At the r2SCAN+rVV10 on rescaled rev-vdW-DF2 geometries level, the Si-terminated TaSi2(10-12) surface with one Si atom at 0.4 Å depth replaced by C (C relaxes off the site) (remark: the same calculation in rev-vdW-DF2 missed its lab check on pure metals) shows a ΔE_sub for C replacing Si, with μ(C) = E(CH4, gas) − 2 E(H2, gas) and μ(Si) = E(solid Si) per atom of 3.38 eV and a segregation energy relative to the equivalent site 4.2 Å below the surface (negative if this site is favored) of -1.13 eV.
According to BEEF-vdW on rescaled rev-vdW-DF2 geometries, O substituting for one Al atom in the top layer of Al/Ru-terminated RuAl(110) (O relaxes off the site) (remark: the same calculation in rev-vdW-DF2 missed its lab check on pure metals; metastable, as the impurity lies lower away from the site) has an E_f(O_Al) referenced to H2O(g) − H2(g) and solid Al of 2.53 eV and a segregation energy relative to the equivalent site 4.2 Å below the surface (negative if this site is favored) of -2.22 eV.
At the RPBE on rescaled rev-vdW-DF2 geometries level, Cl_Si defect 2.8 Å beneath the Si/Ti-terminated (131) surface of C54 TiSi2 (axes a < b < c) (remark: the same calculation in rev-vdW-DF2 missed its lab check on pure metals) shows a Cl_Si defect formation energy with chemical potentials fixed by gas-phase HCl minus ½ H2 for Cl and the elemental solid for Si of 2.35 eV and a segregation energy relative to the equivalent site 4.6 Å below the surface (negative if this site is favored) of 0.06 eV.
At the r2SCAN+rVV10 on rescaled rev-vdW-DF2 geometries level, In substituting for one Ir atom 0.7 Å beneath the stepped Ir(211) surface (In relaxes off the site) (remark: the same calculation in rev-vdW-DF2 missed its lab check on pure metals) shows an energy change on replacing one iridium atom with indium drawn from gaseous InH3 less 3/2 H2, the removed atom going to solid iridium of -3.64 eV and a segregation energy relative to the equivalent site 4.6 Å below the surface (negative if this site is favored) of -2.19 eV.
According to RPBE on r2SCAN geometries, an Ir atom occupying an Zr site in amorphous Cu50Zr50 (mean over sites) (remark: not checked against measurements; a learned potential made the glass; only 1 site gave a value) has a substitution energy relative to bulk Ir and bulk Zr of -0.59 eV.
At the RPBE on rescaled rev-vdW-DF2 geometries level, a substitutional Mo impurity at a lattice site 3.0 Å beneath the (10-10) surface of Ru (remark: the same calculation in rev-vdW-DF2 missed its lab check on pure metals) shows an E_sub (Mo replacing Ru, solid Mo and Ru as references) of -0.44 eV and a segregation energy relative to the equivalent site 4.6 Å below the surface (negative if this site is favored) of -0.19 eV.
At the BEEF-vdW on rescaled rev-vdW-DF2 geometries level, C in place of one Si atom in the top plane of the Ru/Si-terminated CsCl-type RuSi(110) surface (C relaxes off the site) (remark: the same calculation in rev-vdW-DF2 missed its lab check on pure metals) shows a ΔE_sub for C replacing Si, with μ(C) = E(CH4, gas) − 2 E(H2, gas) and μ(Si) = E(solid Si) per atom of 4.18 eV and a segregation energy relative to the equivalent site 4.2 Å below the surface (negative if this site is favored) of 0.02 eV.
At the BEEF-vdW on rescaled rev-vdW-DF2 geometries level, C_Ti in γ-TiAl(110) (Al termination, site depth 1.3 Å) (indices of the four-atom cell, C relaxes off the site) (remark: the same calculation in rev-vdW-DF2 missed its lab check on pure metals; metastable, as a structure with a displaced host atom lies lower) shows a ΔE_sub for C replacing Ti, with μ(C) = E(CH4, gas) − 2 E(H2, gas) and μ(Ti) = E(solid Ti) per atom of 2.99 eV and a segregation energy relative to the equivalent site 4.2 Å below the surface (negative if this site is favored) of 0.18 eV.
At the r2SCAN+rVV10 on rescaled rev-vdW-DF2 geometries level, In in place of one Si atom 2.5 Å below the Si-terminated tetragonal MoSi2(112) surface (remark: the same calculation in rev-vdW-DF2 missed its lab check on pure metals) shows an energy change on replacing one silicon atom with indium drawn from gaseous InH3 less 3/2 H2, the removed atom going to solid silicon of 0.44 eV and a segregation energy relative to the equivalent site 4.4 Å below the surface (negative if this site is favored) of 0.30 eV.
According to RPBE on rescaled rev-vdW-DF2 geometries, Cl in place of one N atom 2.1 Å below the TiN(100) surface (remark: the same calculation in rev-vdW-DF2 missed its lab check on pure metals) has a substitution energy (Cl taken from gaseous HCl minus ½ H2, N returned to gaseous NH3 minus 3/2 H2) of 5.02 eV and a segregation energy relative to the equivalent site 4.3 Å below the surface (negative if this site is favored) of 0.61 eV.
According to rev-vdW-DF2, substitutional C at the Rh site 0.2 Å below the Al/Rh-terminated RhAl(110) surface (C relaxes off the site) (remark: this method missed its lab check on pure metals) has a ΔE_sub for C replacing Rh, with μ(C) = E(CH4, gas) − 2 E(H2, gas) and μ(Rh) = E(solid Rh) per atom of 5.11 eV and a segregation energy relative to the equivalent site 4.3 Å below the surface (negative if this site is favored) of -1.40 eV.
According to PBEsol on r2SCAN geometries, an Mo atom occupying an Ta site in amorphous Ta36Si14N50 (mean over sites) (remark: not checked against measurements; a learned potential made the glass; only 1 site gave a value) has a substitution energy relative to bulk Mo and bulk Ta of 0.66 eV.
At the r2SCAN+rVV10 on rescaled rev-vdW-DF2 geometries level, Ru in place of one Ni atom 0.5 Å below the Ni/Si-terminated NiSi(111) surface (axes b < a < c) (remark: the same calculation in rev-vdW-DF2 missed its lab check on pure metals) shows an E_f(Ru_Ni) vs. solid Ru and FM bulk Ni of 0.30 eV and a segregation energy relative to the equivalent site 4.0 Å below the surface (negative if this site is favored) of 0.26 eV.
According to rev-vdW-DF2, a single Ru-for-W substitution 1.2 Å under the terminating Si plane of tetragonal WSi2(112) (remark: this method missed its lab check on pure metals) has an E_sub (Ru replacing W, solid Ru and W as references) of -0.75 eV and a segregation energy relative to the equivalent site 5.1 Å below the surface (negative if this site is favored) of -0.41 eV.
At the RPBE on rescaled rev-vdW-DF2 geometries level, a stepped Mo(321) slab with one Ru-for-Mo substitution in its topmost atomic plane (remark: the same calculation in rev-vdW-DF2 missed its lab check on pure metals) shows an E_sub (Ru replacing Mo, solid Ru and Mo as references) of -0.27 eV and a segregation energy relative to the equivalent site 4.0 Å below the surface (negative if this site is favored) of -0.78 eV.
According to RPBE on r2SCAN geometries, Bi on Ta's site in amorphous Ta2N (mean over sites) (remark: not checked against measurements; a learned potential made the glass) has a substitution energy relative to bulk Bi and bulk Ta of 3.19 eV.